Computed values

| crystal | space group | system | method | remark | result |
|---|---|---|---|---|---|
| Bi5Ga2Ba5(110) slab | C2/m | film 9.0 angstroms in thickness | r2SCAN meta-GGA | doubtful | work function 2.8 eV |
| Bi2Ba4S | C2/m | neutral S_i, calculated in a cell of 28 atoms | GW (G₀W₀@r²SCAN) | - | calculated widest gap near the Fermi level 0.877 eV; calculated gap between filled and empty levels 0.877 eV |
| HfSc2N3 | P-3m1 | neutral V_Sc, 24-atom supercell, elemental reference states | HSE06 hybrid DFT | doubtful: it includes the strain energy of another functional's geometry | formation energy 4.9 eV |
| Pb2SSe | Pm | Br_S (site 2 of 3), 1 in every 6 substituted | HSE06 hybrid DFT | doubtful | substitution energy 0.2 eV |
| Al2SiO5 | Pnnm | In substituting for Si, 1 in 4 | r2SCAN meta-GGA | - | net spin moment of the cell 1 μB; largest spin moment on one atom 0.500 μB |
| WNiP2(10-10) slab | P63/mmc | film 8.6 angstroms in thickness | GGA-PBEsol | - | surface energy 2.0 J/m² |
| LiB6C | Amm2 | neutral V_B (site 3 of 5), calculated in a cell of 64 atoms | DD-RSH-CAM | doubtful: the run may have ended in a false, metastable or unconverged electronic or spin state | calculated widest gap near the Fermi level 0.577 eV; calculated gap between filled and empty levels 0.000 eV; net spin moment of the cell 0.000 μB; largest spin moment on one atom 0.000 μB |
| MoWTi2Se8 | Imm2 | Cl_Se (site 3 of 4), 1 in every 16 substituted | r²SCAN+D3(BJ) | - | lattice constant a 3.370 Å; lattice constant b 25.75 Å; lattice constant c 5.837 Å; mean distance from the doped site to its 3 nearest neighbours 2.523 Å; change in volume per atom -0.577 % |
| Ta10Ge5Si | I422 | - | PET-OMat-S (machine-learned potential) | - | bulk modulus 199 GPa |
| ZnAuZr2 | P4/mmm | neutral Zn_Au, calculated in a cell of 32 atoms | r2SCAN meta-GGA | - | mean outward shift of the defect site's first shell of neighbours -0.027 Å; largest shift of a host atom 0.070 Å |
| HfZrVS6 | R3 | neutral V vacancy, 36-atom cell | r²SCAN+D3(BJ) | - | mean outward shift of the defect site's first shell of neighbours 0.182 Å; largest shift of a host atom 0.255 Å |
| Au | C2/m | Pt substituting for Au (site 2 of 2), 1 in 27 | GGA-PBEsol | - | substitution energy 0.1 eV |
| 3R-MoS2 | R3m | Sb substituting for S (site 2 of 2), 1 in 32 | HSE06+D3(BJ) | - | calculated widest gap near the Fermi level 1.152 eV; calculated gap between filled and empty levels 0.000 eV |
| LaZrTaN3 | P21/m | neutral La vacancy, 24-atom cell | r2SCAN meta-GGA | - | density of states within about 0.4 eV of the Fermi level 0.326 states/eV per atom |
| Tl2ReCl2Br4 | C2/m | (110) surface, 17.2 Å film | HSE06 hybrid DFT | not the ground state | magnetic moment 0.3 μB per atom |
| In5PdY3 | P31m | neutral Pd_i, calculated in a cell of 27 atoms | r2SCAN meta-GGA | - | largest shift of a host atom 2.575 Å |